First-principles data

Formula & Space group & Case & Method & Remark & Formation energy [eV per atom] & lab value \\
\hline
Ti4Pd3Au & Pm & - & MACE-MPA-0 (machine-learned potential) & - & -0.5 & - \\
wurtzite HgTe & - & - & PET-OMAD-S (machine-learned potential) & - & -0.1 & HgTe (cubic, F-43m): formation enthalpy -32.2 kJ/mol (298 K) \\
Pb3SnHgSe5 & R3m & - & PBEsol & - & -0.4 & - \\
TaMoFe4 & P-3m1 & - & PBEsol & doubtful & -0.2 & - \\
TaCo6Ag5 & Cmmm & - & vdW-DF2 & doubtful: it includes the strain energy of another functional's geometry & 0.4 & - \\
MgZn2SSe2 & Imm2 & - & r²SCAN & - & -1.1 & - \\
Sc7Fe2Te2 & Imm2 & - & r²SCAN & doubtful: it includes the strain energy of another functional's geometry & -0.5 & - \\
WCrMn & Imma & - & r²SCAN & - & 0.3 & - \\
In3BN2As2 & Pmm2 & - & LDA & doubtful: it includes the strain energy of another functional's geometry & 0.2 & - \\
Pd2Ge2TeSe & P21 & - & r²SCAN & - & -0.3 & - \\
BaCoC2O6 & R-3m & ferromagnetically ordered & r²SCAN & - & -1.9 & - \\
NaTiPO5 & C2/c & - & HSE06 & - & -2.8 & - \\
K2SrNb2O7 & I4/mmm & - & PBEsol & - & -2.7 & - \\
InAlS2 & I-42d & - & LDA & doubtful: it includes the strain energy of another functional's geometry & -0.8 & - \\
B7N5P2 & R3m & - & WC & doubtful: it includes the strain energy of another functional's geometry & -0.8 & - \\
Nb5Pd & P4/mmm & - & PET-OMAD-S (machine-learned potential) & - & -0.1 & - \\
BiInTe3 & R3m & - & rVV10 & - & -0.2 & - \\
SrCaY4O8 & F-43m & - & MACE-MPA-0 (machine-learned potential) & - & -3.5 & - \\
Hf4TeS & P-6m2 & P-6m2 order with 50% unlike pairs & HSE06 & doubtful: it includes the strain energy of another functional's geometry & -0.8 & - \\
BaLi2Ga & R-3m & - & HSE06 & doubtful: it includes the strain energy of another functional's geometry & -0.2 & - \\
MgHg3S3Te & P3m1 & - & vdW-DF3-opt1 & doubtful: it includes the strain energy of another functional's geometry & -0.4 & - \\
CuGaSTe & Cc & - & LAK & doubtful: it includes the strain energy of another functional's geometry & -0.5 & - \\
Th2NAsO & P1 & - & HSE06 & - & -2.4 & - \\
NbAu & Pnma & - & HSE06 & - & 0.0 & - \\